First-principles data

We ran r2SCAN meta-GGA on SrPd4B in #62 and found that its (1/ρ)(dρ/dT) at 300 K is 0.38 % per K, its 77 K resistivity is 3.3 micro-ohm cm, its electrical resistivity ρ at 300 K of a 8 nm wire oriented along the most favourable of the three axes is 29 micro-ohm cm, its current-weighted carrier mean free path ℓ (300 K) is 13 nm, its transport relaxation time τtr (Drude model, 300 K) is 23 fs and its electron thermal conductivity ke at 300 K (WF law) is 38 W m⁻¹ K⁻¹. We ran r2SCAN meta-GGA on CaNiIn2 in #63 and found that its (1/ρ)(dρ/dT) at 300 K is 0.35 % per K, its 77 K resistivity is 2.8 micro-ohm cm, its electrical resistivity ρ at 300 K of a 8 nm wire oriented along the most favourable of the three axes is 22 micro-ohm cm, its current-weighted carrier mean free path ℓ (300 K) is 10 nm, its transport relaxation time τtr (Drude model, 300 K) is 15 fs and its electron thermal conductivity ke at 300 K (WF law) is 49 W m⁻¹ K⁻¹. We ran r2SCAN meta-GGA on LaRh2P2 in #129 and found that its (1/ρ)(dρ/dT) at 300 K is 0.38 % per K, its 77 K resistivity is 7.3 micro-ohm cm, its electrical resistivity ρ at 300 K of a 8 nm wire oriented along the most favourable of the three axes is 62 micro-ohm cm, its current-weighted carrier mean free path ℓ (300 K) is 3.8 nm, its transport relaxation time τtr (Drude model, 300 K) is 8.0 fs and its electron thermal conductivity ke at 300 K (WF law) is 13 W m⁻¹ K⁻¹. When W3Mo in #139 is calculated with r2SCAN meta-GGA, the (1/ρ)(dρ/dT) at 300 K is 0.37 % per K, the 77 K resistivity is 0.68 micro-ohm cm, the electrical resistivity ρ at 300 K of a 8 nm wire oriented along the most favourable of the three axes is 16 micro-ohm cm, the current-weighted carrier mean free path ℓ (300 K) is 17 nm, the transport relaxation time τtr (Drude model, 300 K) is 16 fs and the electron thermal conductivity ke at 300 K (WF law) is 130 W m⁻¹ K⁻¹. We ran PBEsol+SOC on Hf4CN3 in #221 and found that its (1/ρ)(dρ/dT) at 300 K is 0.43 % per K, its 77 K resistivity is 1.4 micro-ohm cm, its electrical resistivity ρ at 300 K of a 8 nm wire oriented along the most favourable of the three axes is 20 micro-ohm cm, its current-weighted carrier mean free path ℓ (300 K) is 7.4 nm, its transport relaxation time τtr (Drude model, 300 K) is 7.3 fs and its electron thermal conductivity ke at 300 K (WF law) is 59 W m⁻¹ K⁻¹. When TaW in #227 is calculated with PBEsol+SOC, the (1/ρ)(dρ/dT) at 300 K is 0.36 % per K, the 77 K resistivity is 0.99 micro-ohm cm, the electrical resistivity ρ at 300 K of a 8 nm wire oriented along the most favourable of the three axes is 15 micro-ohm cm, the current-weighted carrier mean free path ℓ (300 K) is 11 nm, the transport relaxation time τtr (Drude model, 300 K) is 12 fs and the electron thermal conductivity ke at 300 K (WF law) is 110 W m⁻¹ K⁻¹. When SrAg4In8 in I4/mmm is calculated with r2SCAN meta-GGA, the (1/ρ)(dρ/dT) at 300 K is 0.34 % per K, the 77 K resistivity is 5.4 micro-ohm cm, the electrical resistivity ρ at 300 K of a 8 nm wire oriented along the most favourable of the three axes is 39 micro-ohm cm, the current-weighted carrier mean free path ℓ (300 K) is 7.5 nm, the transport relaxation time τtr (Drude model, 300 K) is 7.4 fs and the electron thermal conductivity ke at 300 K (WF law) is 31 W m⁻¹ K⁻¹. When WSi in #129 is calculated with PBEsol+SOC, the (1/ρ)(dρ/dT) at 300 K is 0.39 % per K, the 77 K resistivity is 2.0 micro-ohm cm, the electrical resistivity ρ at 300 K of a 8 nm wire oriented along the most favourable of the three axes is 44 micro-ohm cm, the current-weighted carrier mean free path ℓ (300 K) is 17 nm, the transport relaxation time τtr (Drude model, 300 K) is 30 fs and the electron thermal conductivity ke at 300 K (WF law) is 43 W m⁻¹ K⁻¹. We ran r2SCAN meta-GGA on MgNiGa2 in Cmcm and found that its (1/ρ)(dρ/dT) at 300 K is 0.36 % per K, its 77 K resistivity is 1.7 micro-ohm cm, its electrical resistivity ρ at 300 K of a 8 nm wire oriented along the most favourable of the three axes is 19 micro-ohm cm, its current-weighted carrier mean free path ℓ (300 K) is 11 nm, its transport relaxation time τtr (Drude model, 300 K) is 13 fs and its electron thermal conductivity ke at 300 K (WF law) is 69 W m⁻¹ K⁻¹. We ran r2SCAN meta-GGA on YZr4N4 in #87 and found that its (1/ρ)(dρ/dT) at 300 K is 0.44 % per K, its 77 K resistivity is 2.5 micro-ohm cm, its electrical resistivity ρ at 300 K of a 8 nm wire oriented along the most favourable of the three axes is 39 micro-ohm cm, its current-weighted carrier mean free path ℓ (300 K) is 5.8 nm, its transport relaxation time τtr (Drude model, 300 K) is 8.8 fs and its electron thermal conductivity ke at 300 K (WF law) is 23 W m⁻¹ K⁻¹. We ran r2SCAN meta-GGA on PdAsS in #198 and found that its (1/ρ)(dρ/dT) at 300 K is 0.38 % per K, its 77 K resistivity is 6.7 micro-ohm cm, its current-weighted carrier mean free path ℓ (300 K) is 6.3 nm, its transport relaxation time τtr (Drude model, 300 K) is 10 fs, its electron thermal conductivity ke at 300 K (WF law) is 14 W m⁻¹ K⁻¹ and its Drude plasma energy is 3.0 eV. We ran r2SCAN meta-GGA on TiPt8 in #139 and found that its (1/ρ)(dρ/dT) at 300 K is 0.35 % per K, its 77 K resistivity is 2.3 micro-ohm cm, its electrical resistivity ρ at 300 K of a 8 nm wire oriented along the most favourable of the three axes is 21 micro-ohm cm, its current-weighted carrier mean free path ℓ (300 K) is 7.8 nm, its transport relaxation time τtr (Drude model, 300 K) is 11 fs and its electron thermal conductivity ke at 300 K (WF law) is 60 W m⁻¹ K⁻¹. We ran r2SCAN meta-GGA on Sr3Pd7B2 in #166 and found that its (1/ρ)(dρ/dT) at 300 K is 0.39 % per K, its 77 K resistivity is 3.4 micro-ohm cm, its electrical resistivity ρ at 300 K of a 8 nm wire oriented along the most favourable of the three axes is 32 micro-ohm cm, its current-weighted carrier mean free path ℓ (300 K) is 16 nm, its transport relaxation time τtr (Drude model, 300 K) is 29 fs and its electron thermal conductivity ke at 300 K (WF law) is 33 W m⁻¹ K⁻¹. When CaGaSn in #194 is calculated with PBEsol+SOC, the (1/ρ)(dρ/dT) at 300 K is 0.35 % per K, the 77 K resistivity is 7.6 micro-ohm cm, the electrical resistivity ρ at 300 K of a 8 nm wire oriented along the most favourable of the three axes is 93 micro-ohm cm, the current-weighted carrier mean free path ℓ (300 K) is 16 nm, the transport relaxation time τtr (Drude model, 300 K) is 29 fs and the electron thermal conductivity ke at 300 K (WF law) is 17 W m⁻¹ K⁻¹. When bcc Rb is calculated with r2SCAN meta-GGA, the (1/ρ)(dρ/dT) at 300 K is 0.33 % per K, the 77 K resistivity is 1.2 micro-ohm cm, the electrical resistivity ρ at 300 K of a 8 nm wire oriented along the most favourable of the three axes is 37 micro-ohm cm, the current-weighted carrier mean free path ℓ (300 K) is 54 nm, the transport relaxation time τtr (Drude model, 300 K) is 68 fs and the electron thermal conductivity ke at 300 K (WF law) is 150 W m⁻¹ K⁻¹. When Ta4Nb4Ru in I4/mmm is calculated with r2SCAN meta-GGA, the (1/ρ)(dρ/dT) at 300 K is 0.36 % per K, the 77 K resistivity is 4.0 micro-ohm cm, the electrical resistivity ρ at 300 K of a 8 nm wire oriented along the most favourable of the three axes is 22 micro-ohm cm, the current-weighted carrier mean free path ℓ (300 K) is 3.9 nm, the transport relaxation time τtr (Drude model, 300 K) is 6.1 fs and the electron thermal conductivity ke at 300 K (WF law) is 29 W m⁻¹ K⁻¹. When Y3Ni6Al2 in #229 is calculated with r2SCAN meta-GGA, the (1/ρ)(dρ/dT) at 300 K is 0.37 % per K, the 77 K resistivity is 8.5 micro-ohm cm, the electrical resistivity ρ at 300 K of a 8 nm wire oriented along the most favourable of the three axes is 98 micro-ohm cm, the current-weighted carrier mean free path ℓ (300 K) is 5.4 nm, the transport relaxation time τtr (Drude model, 300 K) is 17 fs and the electron thermal conductivity ke at 300 K (WF law) is 12 W m⁻¹ K⁻¹. When Pd8In2S in #123 is calculated with r2SCAN meta-GGA, the (1/ρ)(dρ/dT) at 300 K is 0.36 % per K, the 77 K resistivity is 4.6 micro-ohm cm, the electrical resistivity ρ at 300 K of a 8 nm wire oriented along the most favourable of the three axes is 55 micro-ohm cm, the current-weighted carrier mean free path ℓ (300 K) is 12 nm, the transport relaxation time τtr (Drude model, 300 K) is 20 fs and the electron thermal conductivity ke at 300 K (WF law) is 27 W m⁻¹ K⁻¹. We ran r2SCAN meta-GGA on MgZrBi in #129 and found that its (1/ρ)(dρ/dT) at 300 K is 0.36 % per K, its 77 K resistivity is 2.8 micro-ohm cm, its electrical resistivity ρ at 300 K of a 8 nm wire oriented along the most favourable of the three axes is 36 micro-ohm cm, its current-weighted carrier mean free path ℓ (300 K) is 20 nm, its transport relaxation time τtr (Drude model, 300 K) is 33 fs and its electron thermal conductivity ke at 300 K (WF law) is 41 W m⁻¹ K⁻¹. When ZrGe2 in #63 is calculated with r2SCAN meta-GGA, the (1/ρ)(dρ/dT) at 300 K is 0.37 % per K, the 77 K resistivity is 3.5 micro-ohm cm, the electrical resistivity ρ at 300 K of a 8 nm wire oriented along the most favourable of the three axes is 41 micro-ohm cm, the current-weighted carrier mean free path ℓ (300 K) is 10 nm, the transport relaxation time τtr (Drude model, 300 K) is 14 fs and the electron thermal conductivity ke at 300 K (WF law) is 27 W m⁻¹ K⁻¹. When Er2Rh3Si in R-3m is calculated with r2SCAN meta-GGA, the (1/ρ)(dρ/dT) at 300 K is 0.36 % per K, the 77 K resistivity is 4.3 micro-ohm cm, the electrical resistivity ρ at 300 K of a 8 nm wire oriented along the most favourable of the three axes is 21 micro-ohm cm, the current-weighted carrier mean free path ℓ (300 K) is 6.4 nm, the transport relaxation time τtr (Drude model, 300 K) is 9.5 fs and the electron thermal conductivity ke at 300 K (WF law) is 29 W m⁻¹ K⁻¹. We ran PBEsol+SOC on La3Te2S in #164 and found that its (1/ρ)(dρ/dT) at 300 K is 0.35 % per K, its 77 K resistivity is 7.0 micro-ohm cm, its electrical resistivity ρ at 300 K of a 8 nm wire oriented along the most favourable of the three axes is 51 micro-ohm cm, its current-weighted carrier mean free path ℓ (300 K) is 5.4 nm, its transport relaxation time τtr (Drude model, 300 K) is 9.9 fs and its electron thermal conductivity ke at 300 K (WF law) is 21 W m⁻¹ K⁻¹. We ran PBEsol+SOC on SrAu2Si2 in I4/mmm and found that its (1/ρ)(dρ/dT) at 300 K is 0.36 % per K, its 77 K resistivity is 3.2 micro-ohm cm, its electrical resistivity ρ at 300 K of a 8 nm wire oriented along the most favourable of the three axes is 29 micro-ohm cm, its current-weighted carrier mean free path ℓ (300 K) is 8.8 nm, its transport relaxation time τtr (Drude model, 300 K) is 9.5 fs and its electron thermal conductivity ke at 300 K (WF law) is 42 W m⁻¹ K⁻¹. When TaW3 in #10 is calculated with PBEsol+SOC, the (1/ρ)(dρ/dT) at 300 K is 0.37 % per K, the 77 K resistivity is 0.62 micro-ohm cm, the electrical resistivity ρ at 300 K of a 8 nm wire oriented along the most favourable of the three axes is 12 micro-ohm cm, the current-weighted carrier mean free path ℓ (300 K) is 27 nm, the transport relaxation time τtr (Drude model, 300 K) is 27 fs and the electron thermal conductivity ke at 300 K (WF law) is 160 W m⁻¹ K⁻¹.